An O atom (bonded to 2 In and 1 Ga; 2.56 Å from the defect) at an O vacancy holding one H (charge +1; as H on metal; the missing O was bonded to 2 In, 1 Ga and 1 Zn; nearest metals Ga at 2.1 Å, In at 2.2 Å, Zn at 2.3 Å, In at 2.9 Å and Ga at 3.5 Å) in amorphous In-Ga-Zn oxide (In:Ga:Zn = 2:3:1) was studied in DFT-r2SCAN (remark: such values missed their lab check; a learned potential made the glass), where its ¹⁷O quadrupolar coupling constant C_Q equals -3.05 MHz and its quadrupole asymmetry parameter η equals 0.66.
Within HSE06-D3(BJ)//r2SCAN+rVV10 with a ωB97M-V cluster correction, the etch step (*O)3SiCl + H2O(g) → (*O)2SiCl(OH) + *OH (H2O breaking the Si-O back bond) on α-cristobalite SiO<sub>2</sub>(101) slab terminated by 4.9 single Si–OH groups per nm² of surface (1.63 nm² slab model) (remark: r2SCAN+rVV10 missed its lab check on barriers; a higher saddle may lie on the way) is found to have an energy barrier from the adsorbed reactants to the transition state of 1.92 eV.
Within HSE06-D3(BJ)//r2SCAN+rVV10, the reaction O-Zr(NEtMe)3* + H2O → O-Zr(NEtMe)2(OH)* + HNEtMe (co-reactant's ligand exchange; following O-H* + Zr(NEtMe)4 → O-Zr(NEtMe)3* + HNEtMe; the grafted Zr is bonded to one O and two OH of the surface) on hydroxylated α-Al2O3(0001), with 15.3 bridging OH per nm² (1.37 nm² cell) (remark: the saddle covers only part of the step) is found to have a calculated electronic gap of the thin slab model with its surface states in the TS structure of 4.52 eV.
Within DFT-r2SCAN, the N<sub>O</sub>–O<sub>N</sub> complex in sinoite (disilicon dinitride oxide) (most stable geometry for each charge state) (remark: the supercell may bias an open shell's anisotropy; not checked against measurements) is found to have a biaxial strain coefficient of the formation energy ((001) plane, tensile strain positive) in charge state +1, Fermi energy at the valence-band maximum of 1 meV/% and a rate of change of formation energy with axial tensile strain, stress applied along [100] only, charge +1, electron chemical potential at the valence band maximum of -8 meV/%.
The B<sub>Be</sub>–V<sub>Be</sub> complex in bromellite (beryllium oxide) (most stable geometry for each charge state) was studied in DFT-HSE06 (remark: its two charges lie on unlike sites or axes; not checked against measurements), where its (+1/0) thermodynamic transition level above the valence band edge equals 1.20 eV, its rate of change with pressure of E<sub>T</sub> − E<sub>V</sub> for the (+1/0) level equals 0 meV/GPa and its rate of change with pressure of E<sub>C</sub> − E<sub>T</sub> for the (+1/0) level equals 50 meV/GPa.
Within DFT-r2SCAN, GaP (F-43m) with Si on 3.12% of the Ga sites (7.7×10²⁰ cm⁻³) (periodic array of neutral dopants, at the undoped r2SCAN lattice) (remark: the same calculation in HSE06 missed its lab check) is found to have a SOC-induced change in the optical effective mass (undoped host, rigid-band approximation, same electron concentration) of 0.0 %.
Within PBEsol on r2SCAN+rVV10 geometries, a free-standing (101) film of 6 cation layers cut from tetragonal (P42/nmc) Hf0.5Zr0.5O2 (indexed on a 3.6 × 3.6 × 5.2 Å cell, Hf and Zr in alternate planes, bare, doped with 1 Mg for Hf and 1 O vacancy per 45 Å² cell, dopants in the outermost cation layer) (remark: not checked against measurements; the doped film is only metastable) is found to have a Mg dopant solution energy vs. rock-salt MgO taken in and monoclinic HfO<sub>2</sub> expelled of 0.013 eV per Mg and a doping-induced shift of the dopant-side vacuum level relative to the far-side vacuum level of -0.22 eV.
Within B3LYP-D4/C-PCM, aqueous Si-N bond cleavage of Si(NH<sub>2</sub>)<sub>2</sub>-NH in the Si(NH<sub>2</sub>)<sub>2</sub>NH(SiH<sub>2</sub>NH) ring (silicon nitride cluster model) by HF with H<sub>3</sub>O⁺ (microsolvated by 3 additional H2O, c(preassociated etchant) = 1 mol/L, associative path) (remark: this method missed its lab check; ωB97M-V's Si-N barriers are far below those from measured etch rates) is found to have a free energy rise between the two structures that determine the ωB97M-V barrier (25 °C) of 5.3 kJ mol⁻¹.
the reaction SiI* → I* + Si* on Si/Ti-terminated C54-TiSi2(131) (axes a < b < c) was studied in rev-vdW-DF2 (remark: not checked against measurements), where its ΔE of reaction with adsorbates at infinite separation equals -0.51 eV.
Within HSE06 + one-dimensional multiphonon theory, the Be<sub>Ga</sub>–V<sub>As</sub> complex in cubic gallium arsenide (spin state with total moment 1 μB for defect charge -1 and 0 μB for defect charge -2) (remark: one charge is never the lowest (negative U); the pair isn't bound at some charges; one vibration describes it poorly; such values missed their lab check badly, and real capture can be far faster) is found to have a direct nonradiative multiphonon electron capture cross section at room temperature, initial charge state -1 of 1.9e-16 cm², a direct nonradiative multiphonon electron capture cross section at T = 150 K, initial charge state -1 of 3.3e-17 cm², a direct nonradiative multiphonon electron capture cross section at T = 450 K, initial charge state -1 of 3.1e-16 cm², an electron capture coefficient C<sub>n</sub> at room temperature by direct multiphonon capture, initial charge state -1 of 9.2e-09 cm³/s and an E<sub>a</sub> of the electron capture cross section around 300 K, defect initially in charge state -1 of 0.04 eV.
Within optB88-vdW//rev-vdW-DF2, the reaction Zr(CH3O)(MeCp)* → Zr(CH3O)* + (MeCp)* on Al-terminated D023-ZrAl3(110) (remark: the same calculation in rev-vdW-DF2 missed its lab check; DFT didn't follow the whole path; the saddle is mainly another motion than the bond's breaking) is found to have an E<sub>a</sub> from the adsorbed reactant of 1.88 eV.
Within PBEsol on HSE06 geometries, Au<sub>Si</sub> in 4H-silicon carbide (P6<sub>3</sub>mc, #186) (4H polytype, charge 0, spin 3/2, on the hexagonal site of Si, about C3v symmetry, nucleus: Si with 4 C at 1.86 to 1.88 Å, 3.11 Å from the atom with the most spin, mean of 3 alike) is found to have a Voronoi spin population of the atom of 0.022 electrons.
Within HSE06 on r2SCAN geometries, the F-43m GaAs host with scandium incorporated at 3.12% of the gallium lattice positions (6.9×10²⁰ cm⁻³) (neutral dopants on a regular lattice, r2SCAN cell of the dopant-free crystal, SOC off) (remark: not checked against measurements) is found to have a ΔE<sub>V</sub> on doping (host-core aligned) of -0.073 eV, a retained spectral weight at the valence band maximum (VBM) of 97 %, a VBM weight on Sc of 3.3 %, a shift of the conduction band minimum on doping, referenced to the host atomic cores of 0.044 eV, an unfolded spectral weight of the conduction band minimum of 91 % and a scandium character of the conduction band edge of 0.1 %.
Within DFT-PBEsol, the band of the bend of OH bonded to two Hf (mixed with the antisymmetric Mo-O stretch of O bonded to Hf and Mo; the 3rd highest in wavenumber of 4 such; one mode per cell) at the reacting site before the step O-H* + O-MoO2Cl* → (O)2MoO2* + HCl (earlier: MoO2Cl2 binds at O-H and loses Cl as HCl) on hydroxylated m-HfO<sub>2</sub>(-111) with 2.3 terminal and 2.3 bridging OH groups per nm² (A<sub>cell</sub> = 1.3 nm²) (remark: such values missed their lab check in r2SCAN+rVV10; other bonds also changed, which the equation doesn't show) is found to have a harmonic vibrational frequency of 948 cm-1.
An O atom (bonded to 2 In and 2 Zn; 3.84 Å from the defect) at an O vacancy (charge 0; the missing O was bonded to 3 In and 1 Zn; nearest metals In at 1.8 Å, In at 2.0 Å, Zn at 2.5 Å, In at 2.7 Å and In at 3.5 Å) in amorphous ternary oxide containing indium and zinc in a mole ratio of 1 to 3 was studied in LAK on r2SCAN geometries (remark: such values missed their lab check; a learned potential made the glass; it may ionize in a larger cell), where its ¹⁷O quadrupolar coupling constant C_Q equals 1.61 MHz.
The Ge<sub>Zr</sub>–V<sub>O</sub> complex in monoclinic zirconia (P2<sub>1</sub>/c, #14) (charge -1, spin 1/2, on the O site with 3 Zr at a mean 2.09 Å, about C1 symmetry, nucleus: Zr with 6 O at 2.04 to 2.28 Å, 2.89 Å from the atom with the most spin) was studied in DFT-HSE06 (remark: the sign means little, as η is near 1), where its ⁹¹Zr quadrupole coupling constant C<sub>Q</sub> equals 40.1 MHz and its η equals 0.95.
[Ce(C<sub>2</sub>H<sub>4</sub>NO<sub>2</sub>)(H<sub>2</sub>O)<sub>6</sub>]²⁺ dissolved in water (dodecahedral, doublet, ligand bound by 1 O on N and 1 carbonyl O, protonated at amide N; ligand, in any protonation state: acetohydroxamate) was studied in B3LYP-D4/C-PCM with no outer waters, where its bond length from Ce to the ligand's O on N equals 2.395 Å, its bond length between Ce and the ligand's carbonyl O equals 2.461 Å, its shortest Ce–O(water) distance equals 2.583 Å and its longest Ce–O(aqua) distance equals 2.628 Å.
Within HSE06-D3(BJ)//r2SCAN+rVV10 with a CCSD(T) cluster correction, the etch step (*Si)3SiF + Br(g) → (*Si)2SiBrF + *Si• (Br• breaking the Si-Si back bond) on mono-F-terminated Si(111), one F per top-layer Si (A = 1.15 nm² per surface cell) (remark: not checked against measurements; its electronic state is in doubt; without the halogen atom's spin-orbit coupling) is found to have a reaction energy with the separated reactants as the zero of energy of -0.80 eV.
Within HSE06 ΔSCF, a Si atom (bonded to 3 O at 1.62 to 2.17 Å and 1 H at 1.64 Å; bonded to the added H; 0.2 Å into the amorphous SiO2 from the interface) at an O vacancy with added 2 H (charge -2; 0.1 Å into the amorphous SiO2 from the interface) in a stack of orthorhombic Hf<sub>0.5</sub>Zr<sub>0.5</sub>O<sub>2</sub>(100) slab supported on non-crystalline SiO<sub>2</sub> (remark: atoms' shifts narrowly missed their lab check; one small model of the interface; the alloy is an ordered stand-in; the frozen core made Si's shifts 12% too large in test molecules) is found to have a Si 2p binding energy shift relative to the average inside the defect-free amorphous SiO<sub>2</sub> of -2.48 eV.
Within DD-RSH-CAM, Er<sub>Si</sub> in zircon (ZrSiO<sub>4</sub>) (remark: this charge state isn't settled) is found to have a d<sub>min</sub>(Er–O), q = +3 of 2.00 Å, an Er dopant offset from the lattice site at q = +3 of 1.56 Å, a d<sub>min</sub>(Er–O), q = +2 of 2.03 Å, an Er dopant offset from the lattice site at q = +2 of 1.40 Å, a d<sub>min</sub>(Er–O), q = -1 of 2.00 Å and an Er dopant offset from the lattice site at q = -1 of 0.01 Å.
A Zn atom (bonded to 4 O at 1.85 to 2.41 Å) in amorphous ternary oxide containing gallium and zinc in a mole ratio of 1 to 1 (undefected host, quenched structure no. 8) was studied in LAK on r2SCAN geometries (remark: such values missed their lab check; a learned potential made the glass), where its QCC C_Q for Zn-67 equals 41.9 MHz.
Within PBEsol (partly with r2SCAN force constants) + T-matrix and Boltzmann transport, Be<sub>Ga</sub> in beta-gallium oxide (orientational average, q = +1 defects at 1x10^20 cm^-3 on fourfold (tetrahedral) Ga sites, ignoring scattering from mobile carriers) (remark: the same calculation in r2SCAN missed its lab check on dopants that give free carriers; the defect's scattering is probably a little low) is found to have a lattice thermal conductivity κ<sub>L</sub> at 200 K of 19.1 W/m·K, a lattice thermal conductivity κ<sub>L</sub> at 400 K of 9.97 W/m·K and a lattice thermal conductivity κ<sub>L</sub> at 600 K of 6.88 W/m·K.
Within RPBE on r2SCAN geometries, V migration by the interstitial mechanism in TiC (Fm-3m) (remark: not checked against measurements) is found to have a migration barrier in all three dimensions of 0.91 eV and a highest saddle-point energy along the V diffusion path relative to bulk V of 7.37 eV.
a single Mn adatom on Cu(110) under 3% of biaxial tension was studied in transition-state theory on r2SCAN+rVV10 (remark: not checked against measurements; the adatom is metastable, as it's lower once it enters or rearranges the surface), where its hopping rate per path in the second easiest direction at 25 °C equals 9.6e-07 s⁻¹, its hopping rate per path in the second easiest direction at 100 °C equals 0.0050 s⁻¹, its hopping rate per path in the second easiest direction at 250 °C equals 88 s⁻¹ and its hopping rate per path in the second easiest direction at 400 °C equals 20000 s⁻¹.
F at the asymmetric 60° grain boundary (-9 3 4)/(-5 -1 20) in C11b MoSi2 (lowest-energy decoration found, 3.32 solute atoms per nm²) was studied in DFT-r2SCAN (remark: not checked against measurements; the solute changed the boundary's structure; counted from an added atom in the bulk, though it's lower there on a host's site; may not be converged with the cell's size; a lower structure may exist), where its segregation energy from an interstitial site in bulk MoSi2 (negative if bound) (mean per solute atom) equals -4.55 eV.
Within DFT-r2SCAN, In on Si's site with added H near the interface of SiO2 on Si0.75Ge0.25(001) strained to Si (Si<sub>0.75</sub>Ge<sub>0.25</sub> side of interface 1, d = 3.5 Å) (remark: one site in one model; shallow levels aren't counted) is found to have a stable charge from the valence band maximum to the conduction band minimum of Si<sub>0.75</sub>Ge<sub>0.25</sub> of 0.00 e.
the gas-phase insertion Ru(CH3)Cp(CO)2 + SiF2 → Ru(SiF2CH3)Cp(CO)2 was studied in r2SCAN-D4//ωB97X-D3(BJ) (remark: the same calculation in ωB97M-V missed its lab check on activation energies; one step's saddle wasn't found in DFT), where its 298 K enthalpy of the transition structure for elementary step 1 of 2 on the singlet PES relative to infinitely separated reactants equals 51.6 kJ mol⁻¹.
The Al<sub>In</sub>–N<sub>O</sub> complex in bixbyite indium oxide (Ia-3, #206) (charge 0, spin 1/2, on the In site with 6 O at a mean 2.18 Å, about C1 symmetry, nucleus: N with 1 Al at 2.01 Å and 3 In at 2.16 to 2.47 Å, part of the defect and with the most spin) was studied in DD-PBE0 on HSE06 geometries, where its isotropic part of the nitrogen-14 hyperfine tensor equals 21.8 MHz, its ¹⁴N dipolar HFCC A<sub>dip</sub> (A∥ = A<sub>iso</sub> + 2A_dip) equals 36.1 MHz, its ¹⁴N quadrupole coupling constant e²qQ/h equals 5.47 MHz and its Voronoi spin population of the atom equals 0.823 electrons.
Within DD-r2SCAN, the C<sub>As</sub>–V<sub>B</sub> complex in zinc blende boron arsenide (most stable geometry for each charge state) (remark: the spin is unsure; not checked against measurements) is found to have a lowest diagonal component of the elastic dipole tensor in its principal axes, for charge state -1 and a Fermi level at the valence band edge (positive if it swells the crystal) of -16.3 eV, a P<sub>2</sub> (principal elastic dipole components ordered P<sub>1</sub> ≤ P<sub>2</sub> ≤ P<sub>3</sub>, positive = expansive), q = -1, E<sub>F</sub> = E<sub>VBM</sub> of -16.3 eV and a P<sub>1</sub> in the -1 charge state for E<sub>F</sub> = E<sub>v</sub> (elastic dipole principal values ordered P<sub>1</sub> ≥ P<sub>2</sub> ≥ P<sub>3</sub>, positive for dilatation of the crystal) of -0.1 eV.
H<sub>2</sub> adsorbed on a PtSi(011) slab (axes b < a < c), Si-terminated and precovered with 15.8 Si per nm² (lateral cell area: 1.58 nm²) was studied in rev-vdW-DF2 (remark: this method missed its lab check on clean surfaces; an adsorbed state may be short-lived; the search may have missed a lower arrangement of the layer), where its change in E<sub>ads</sub> with respect to the pristine surface (positive = less strongly bound) equals -0.02 eV.
Within DD-RSH-CAM, Cu<sub>i</sub> in zinc orthostannate (P4<sub>1</sub>22, #91) is found to have a d<sub>min</sub>(Cu–O), q = +3 of 1.93 Å, a d<sub>min</sub>(Cu–O), q = +2 of 1.94 Å and a d<sub>min</sub>(Cu–O), q = +1 of 1.82 Å.
Within optB88-vdW//rev-vdW-DF2, SiH<sub>2</sub>I<sub>2</sub>(ad) → SiHI<sub>2</sub>(ad) + H(ad) on Ni/Si-terminated NiSi(111) precovered with 6.9 × 10¹⁴ Cl atoms/cm² (lateral cell area: 1.16 nm²) (remark: the same calculation in rev-vdW-DF2 missed its lab check on clean surfaces' barriers; it may split as it lands) is found to have an E<sub>a</sub> from the adsorbed reactant of 0.98 eV.